{"formula": "In2GaAlSb4", "sg": "R3m, No. 160", "xc": "PET-OMAD-S+D3(BJ) (machine-learned potential)", "formation energy per atom [eV atom⁻¹]": 0.00}
{"formula": "Hf3S3Se2Te", "sg": "Cm, No. 8", "xc": "r2SCAN+D3(BJ)", "formation energy per atom [eV atom⁻¹]": -1.62}